{"compound": "clean monoclinic ZrO2(-111) slab", "system": "I atom (bonded to Zr of the surface) of intact adsorbed SiH2I2, 0.75 nm⁻² coverage", "method": "HSE06 ΔSCF on r2SCAN+rVV10 geometries", "remark": "not checked against measurements; partly dissociated, with a bond stretched by over 18%; at best metastable, as a reacted form is lower", "core-level I 3d5/2 binding-energy shift (relative to I bonded to Si in gaseous SiH2I2) [eV]": -2.44}
{"compound": "pristine NiSi(010) in the Pnma setting with b as the smallest lattice parameter", "system": "I atom (bonded to Si, and to Ni of the surface) of intact adsorbed SiI4, 0.89 nm⁻² coverage", "method": "PBEsol ΔSCF on r2SCAN+rVV10 geometries", "remark": "not checked against measurements; the thin slab distorts; the surface is metastable, as it has a lower form; partly dissociated, with a bond stretched by over 18%; at best metastable, as a reacted form is lower", "core-level I 3d5/2 binding-energy shift (relative to I bonded to Si in gaseous SiI4, after adding the adsorbate-free surface's work function) [eV]": -2.13}